Simulation summary

According to RPBE//rev-vdW-DF2, CH₃/F-covered γ-TiAl(110) (Al-terminated, 17.5 F/nm²) (lateral cell area: 1.37 nm²) (remark: the same calculation in rev-vdW-DF2 missed its lab check on clean surfaces; the surface itself rearranges; the layer rearranges into a lower form than its reference; the layer has a lower arrangement that the search missed; the search may have missed a lower arrangement of the layer; may include a further rebuilding of the surface) has an adsorption energy (negative if bound) of -2.15 eV and a change in adsorption energy from the clean surface (positive if weaker) of -0.58 eV. At the r2SCAN on HSE06 geometries level, a defect pair of a C-for-O substitution and a Li interstitial defect in beta-gallium sesquioxide (charge 0, spin 1/2, on the O site with 4 Ga at a mean 2.01 Å, about C1 symmetry, nucleus: Ga with 5 O at 1.89 to 2.14 Å, 1 C at 2.00 Å and 1 Li at 2.27 Å, 2.0 Å from the atom with the most spin) (remark: this charge is never the stable one; the isotropic part lacks core polarization; in a test radical the isotropic part was over 25% off the all-electron value) shows an isotropic ⁶⁹Ga hyperfine coupling a of -120 MHz and an axial ⁶⁹Ga hyperfine coupling b (A∥ = a + 2b) of 2.64 MHz. According to PBE0-D4//rev-vdW-DF2, solid C7H20BNOSi (SMILES [BH3-][N+]1([Si](C)(C)C)CCOCC1) (crystalline molecular solid, P21/c symmetry, primitive-cell Z = 4) (remark: the same calculation in rev-vdW-DF2 missed its lab check on differences between like compounds) has a static sublimation energy (no vibrations) of 94.4 kJ/mol, a sublimation enthalpy at 298 K of 89.1 kJ/mol and a D4 dispersion part of the static sublimation energy of 77.7 kJ/mol. At the HSE level, Ge on Al's site in InAl3P4 (P-43m) (an ordered alloy) (remark: this method missed its lab check on levels) shows a zero phonon line (hole capture at charge 0) of 2.10 eV, a relaxation energy (hole capture at charge 0) of 0.23 eV, a mean phonon energy (hole capture at charge 0) of 40 meV, a lower bound on the Huang Rhys factor (hole capture at charge 0) of 5.7, a classical barrier to nonradiative capture (hole capture at charge 0) of 3.84 eV and an emission peak if radiative (hole capture at charge 0) of 1.87 eV. According to ωB97X-D3(BJ), the reactant complex for gas-phase abstraction from Sn(CH₃)₄ by atomic oxygen to give Sn(CH₂)(CH₃)₃ and OH (triplet state) has an entropy at 298 K and 1 bar relative to the separated reactants of -78.7 J/(mol K), a total Hirshfeld charge on the first reactant's atoms of -0.04 e and a net spin population on the first reactant's atoms of 0.04. According to r²SCAN, diffusion of the pair of substitutional C and a vacancy on Si sites along the (011) twin boundary in MnP-type NiSi (remark: not checked against measurements) has a segregation energy from the same defect in bulk NiSi (negative if bound) of -0.72 eV. According to r2SCAN-D4//ωB97X-D3(BJ), the gas-phase dissociative electron attachment e⁻ + Sc(NMe2)2(OH) → Sc(NMe2)2 + OH⁻ (remark: not checked against measurements) has a thermochemical threshold energy at 0 K of 3.79 eV. According to r²SCAN, an O atom (neighbours Ga at 1.89 Å (which has 4 O), Ga at 1.97 Å (4 O), Zn at 2.10 Å (4 O), In at 2.19 Å (5 O); 2.48 Å from the defect) at an O vacancy holding one H (charge -1; as H on metal; the missing O was bonded to 2 In, 1 Ga and 1 Zn; nearest metals Zn at 2.0 Å, In at 2.2 Å, In at 2.3 Å, Ga at 2.5 Å and Ga at 3.3 Å) in amorphous In-Ga-Zn oxide (In:Ga:Zn = 4:1:1) (remark: such values missed their lab check; a learned potential made the glass; it may ionize in a larger cell; metals trap two of the electrons, and in HSE06 such forms are almost never as stable as charge +1) has a quadrupole coupling C_Q of ¹⁷O of 2.59 MHz and a field-gradient asymmetry η of 0.48.